Formula  Case  Method  Remark  Result
free pair of neutral rubidium and cesium atoms  lowest electronic state found, the interaction energy over the bare nuclei's repulsion  scalar-relativistic r2SCAN  not checked against measurements  screening function at r = 0.8 Å 0.0169; screening function at r = 0.9 Å 0.0122; screening function at r = 1 Å 0.00923; screening function at r = 1.1 Å 0.00712; screening function at r = 1.2 Å 0.00554; screening function at r = 1.3 Å 0.00432
free pair of neutral silicon and argon atoms  lowest electronic state found, the interaction energy over the bare nuclei's repulsion  scalar-relativistic r2SCAN  not checked against measurements  screening function at r = 0.15 Å 0.377; screening function at r = 0.2 Å 0.290; screening function at r = 0.25 Å 0.228; screening function at r = 0.3 Å 0.186; screening function at r = 0.35 Å 0.157; screening function at r = 0.4 Å 0.131
an isolated pair of neutral Ir and Tl atoms  lowest electronic state found, the interaction energy over the bare nuclei's repulsion  scalar-relativistic r2SCAN  not checked against measurements; lacks spin-orbit coupling, which matters here  screening function at r = 2 Å 3.58e-05; screening function at r = 2.2 Å -3.11e-05; screening function at r = 2.4 Å -6.69e-05
free pair of neutral nitrogen and gold atoms  lowest electronic state found, the interaction energy over the bare nuclei's repulsion  scalar-relativistic r2SCAN  not checked against measurements  screening function at r = 0.2 Å 0.218; screening function at r = 0.25 Å 0.168; screening function at r = 0.3 Å 0.132; screening function at r = 0.35 Å 0.103; screening function at r = 0.4 Å 0.0819; screening function at r = 0.45 Å 0.0661
free pair of neutral indium and rhenium atoms  lowest electronic state found, the interaction energy over the bare nuclei's repulsion  scalar-relativistic r2SCAN  not checked against measurements; lacks spin-orbit coupling, which matters here  screening function at r = 1.8 Å 0.000293; screening function at r = 2 Å 9.22e-05; screening function at r = 2.2 Å -4.1e-06; screening function at r = 2.4 Å -4.52e-05
free pair of neutral sodium and cobalt atoms  lowest electronic state found, the interaction energy over the bare nuclei's repulsion  scalar-relativistic r2SCAN  not checked against measurements; r2SCAN's free Co atom has a configuration that isn't the lowest in CCSD(T)  screening function at r = 0.8 Å 0.0235; screening function at r = 0.9 Å 0.0165; screening function at r = 1 Å 0.0113; screening function at r = 1.1 Å 0.00766; screening function at r = 1.2 Å 0.00529; screening function at r = 1.3 Å 0.00361
an isolated pair of neutral Sb and Bi atoms  lowest electronic state found, the interaction energy over the bare nuclei's repulsion  scalar-relativistic r2SCAN  not checked against measurements; lacks spin-orbit coupling, which matters here  screening function at r = 1.2 Å 0.00307; screening function at r = 1.3 Å 0.00218; screening function at r = 1.4 Å 0.00155; screening function at r = 1.5 Å 0.00110; screening function at r = 1.6 Å 0.000767; screening function at r = 1.8 Å 0.000339
an isolated pair of neutral P and Y atoms  lowest electronic state found, the interaction energy over the bare nuclei's repulsion  scalar-relativistic r2SCAN  not checked against measurements  screening function at r = 0.5 Å 0.0686; screening function at r = 0.6 Å 0.0464; screening function at r = 0.7 Å 0.0334; screening function at r = 0.8 Å 0.0251; screening function at r = 0.9 Å 0.0188; screening function at r = 1 Å 0.0138
free pair of neutral rubidium and lanthanum atoms  lowest electronic state found, the interaction energy over the bare nuclei's repulsion  scalar-relativistic r2SCAN  not checked against measurements  screening function at r = 0.35 Å 0.0934; screening function at r = 0.4 Å 0.0729; screening function at r = 0.45 Å 0.0584; screening function at r = 0.5 Å 0.0480; screening function at r = 0.6 Å 0.0334; screening function at r = 0.7 Å 0.0229
free pair of neutral cobalt and technetium atoms  lowest electronic state found, the interaction energy over the bare nuclei's repulsion  scalar-relativistic r2SCAN  not checked against measurements  screening function at r = 0.6 Å 0.0359; screening function at r = 0.7 Å 0.0224; screening function at r = 0.8 Å 0.0143
an isolated pair of neutral V and Ge atoms  lowest electronic state found, the interaction energy over the bare nuclei's repulsion  scalar-relativistic r2SCAN  not checked against measurements  screening function at r = 0.25 Å 0.187; screening function at r = 0.3 Å 0.146; screening function at r = 0.35 Å 0.117; screening function at r = 0.4 Å 0.0946; screening function at r = 0.45 Å 0.0739; screening function at r = 0.5 Å 0.0581
an isolated pair of neutral Rb and Re atoms  lowest electronic state found, the interaction energy over the bare nuclei's repulsion  scalar-relativistic r2SCAN  not checked against measurements  screening function at r = 0.35 Å 0.0825; screening function at r = 0.4 Å 0.0647; screening function at r = 0.45 Å 0.0514; screening function at r = 0.5 Å 0.0406; screening function at r = 0.6 Å 0.0256; screening function at r = 0.7 Å 0.0170
an isolated pair of neutral Y and Lu atoms  lowest electronic state found, the interaction energy over the bare nuclei's repulsion  scalar-relativistic r2SCAN  not checked against measurements  screening function at r = 0.35 Å 0.0823; screening function at r = 0.4 Å 0.0643; screening function at r = 0.45 Å 0.0510; screening function at r = 0.5 Å 0.0405; screening function at r = 0.6 Å 0.0253; screening function at r = 0.7 Å 0.0166
an isolated pair of neutral Kr and Tc atoms  lowest electronic state found, the interaction energy over the bare nuclei's repulsion  scalar-relativistic r2SCAN  not checked against measurements; r2SCAN's free Tc atom has a configuration that isn't the lowest in CCSD(T)  screening function at r = 1.6 Å 0.00116; screening function at r = 1.8 Å 0.000600; screening function at r = 2 Å 0.000331; screening function at r = 2.2 Å 0.000179; screening function at r = 2.4 Å 9.16e-05; screening function at r = 2.6 Å 4.66e-05
free pair of neutral cadmium and osmium atoms  lowest electronic state found, the interaction energy over the bare nuclei's repulsion  scalar-relativistic r2SCAN  not checked against measurements; lacks spin-orbit coupling, which matters here  screening function at r = 1.8 Å 0.000306; screening function at r = 2 Å 0.000120; screening function at r = 2.2 Å 2.17e-05; screening function at r = 2.4 Å -2.14e-05; screening function at r = 2.6 Å -3.43e-05
free pair of neutral strontium and barium atoms  lowest electronic state found, the interaction energy over the bare nuclei's repulsion  scalar-relativistic r2SCAN  not checked against measurements  screening function at r = 2.4 Å 0.000202; screening function at r = 2.6 Å 0.000111; screening function at r = 2.8 Å 5.6e-05; screening function at r = 3 Å 2.14e-05; screening function at r = 3.25 Å -1.2e-06; screening function at r = 3.5 Å -5.1e-06